First-principles data

Na2CuAsS4 in I-42m, No. 121 was studied in HSEsol, where its conduction-band effective mass equals 0.54 m_0.
AuAl3P4 in P3m1 was studied in PET-OMat-S (machine-learned potential), where its mean atomic volume equals 21 A^3/atom.
pyrite platinum pernitride (-1.5% strain applied along the [001] axis) was studied in DFT-HSE06, where its calculated minimum direct energy gap equals 2.629 eV.
Within optB88-vdW, HfSn2S6 in R-3 (at 2 GPa) is found to have a mean atomic volume of 22 A^3/atom.